Computed values

crystal; system; theory; smallest bond length r(C–Si) at the defect centre (64-site cell, one-point Brillouin-zone sampling) [angstrom]
Si; interstitial C atom next to Ge on a lattice site, defect charge +1, Cs point symmetry; PBEsol at r2SCAN's lattice; 1.779